Calculations on RuO4 adsorbed on amorphous SiO2 with 4.1 OH per nm² (1.45 nm² cell) with ωB97M-V//r2SCAN+rVV10 (remark: not checked against measurements; one patch of a glass that a learned potential made; the slab has a lower form) yield an adsorption energy of the intact molecule, negative when bound of -0.62 eV.
Calculations on tricarbonyl(trimethylenemethane)ruthenium adsorbed on pristine W(110) (slab cell with a surface area of 1.13 nm²) with rev-vdW-DF2//r2SCAN+rVV10 (remark: this method missed its lab check on desorption; the adsorbed molecule has a nearly broken bond) yield an adsorption energy of the intact molecule, negative when bound of -5.33 eV.
Calculations on (1-ethyl-1,4-cyclohexadiene)(ethylbenzene)ruthenium adsorbed on a-Si3N4 with 4.3 NH2/nm² and 4.3 NH/nm² (slab cell with a surface area of 1.16 nm²) with optB88-vdW//r2SCAN+rVV10 (remark: not checked against measurements; crowded by its periodic images; one patch of a glass that a learned potential made; the slab has a lower form) yield an adsorption energy of the intact molecule, negative when bound of -1.17 eV.
With ωB97M-V//r2SCAN+rVV10, we obtain for HfCl4 adsorbed on a full inhibitor layer of bis(dimethylamino)dimethylsilane (bound by SiMe2(NMe2)2 + H* → SiC4H12N* + C2H7N; 1.8 per nm²), less one molecule per cell, on OH-terminated amorphous Al2O3 (7.2 OH nm⁻²) (slab cell with a surface area of 1.11 nm²) (remark: not checked against measurements; includes a rearrangement of the surface; one patch of a glass that a learned potential made; the slab has a lower form) an adsorption energy of the intact molecule, negative when bound of -2.90 eV.
Calculations on tetrakis(dimethylamido)hafnium adsorbed on a full inhibitor layer of butylamine (bound by BuNH2 → C4H10N* + ½ H2; 2.5 per nm²), less one molecule per cell, on bare Ru(0001) (1.57 nm² cell) with rev-vdW-DF2//r2SCAN+rVV10 (remark: not checked against measurements) yield an adsorption energy of the intact molecule, negative when bound of -1.30 eV.
With HSE06-D3(BJ)//r2SCAN+rVV10, we obtain for bis(ethylcyclopentadienyl)ruthenium adsorbed on a full inhibitor layer of butylphosphonic acid (bound by BuPO3H2 + OH* → PC4H10O3* + H2O; 3.3 per nm²) on OH-terminated amorphous HfO2 (6.7 OH nm⁻²) (slab cell with a surface area of 1.19 nm²) (remark: not checked against measurements; one patch of a glass that a learned potential made) an adsorption energy of the intact molecule, negative when bound of -0.79 eV.
With rev-vdW-DF2//r2SCAN+rVV10, we obtain for tetrakis(tert-butoxo)hafnium adsorbed on a full inhibitor layer of butanethiol (bound by BuSH → C4H9S* + ½ H2; 6.1 per nm²), less one molecule per cell, on pristine Cu(111) (slab cell with a surface area of 1.48 nm²) (remark: not checked against measurements) an adsorption energy of the intact molecule, negative when bound of -0.74 eV.
With r2SCAN+rVV10, we obtain for H2 adsorbed on TiN(111), with a full layer of NH in the places of the next N (0.93 nm² cell) (remark: not checked against measurements) an adsorption energy of the intact molecule, negative when bound of -0.06 eV.
With r2SCAN+rVV10, we obtain for FC6H4NH2 adsorbed on pristine Mo(110) (slab cell with a surface area of 1.12 nm²) an adsorption energy of the intact molecule, negative when bound of -3.29 eV.
With HSE06-D3(BJ)//r2SCAN+rVV10, we obtain for tricarbonyl(trimethylenemethane)ruthenium adsorbed on a full inhibitor layer of ethanol (bound by EtOH + OH* → C2H5O* + H2O; 4.7 per nm²), less one molecule per cell, on OH-terminated amorphous Ta2O5 (4.7 OH nm⁻²) (slab cell with a surface area of 1.27 nm²) (remark: not checked against measurements; one patch of a glass that a learned potential made; the slab has a lower form) an adsorption energy of the intact molecule, negative when bound of -0.71 eV.
Calculations on HfCl4 adsorbed on a full inhibitor layer of (dimethylamino)trimethylsilane (bound by SiMe3(NMe2) + H* → SiC3H9* + C2H7N; 3.0 per nm²) on hydroxylated m-ZrO2(-111) with 4.5 bridging OH/nm² (slab cell with a surface area of 1.33 nm²) with HSE06-D3(BJ)//r2SCAN+rVV10 (remark: not checked against measurements) yield an adsorption energy of the intact molecule, negative when bound of -0.47 eV.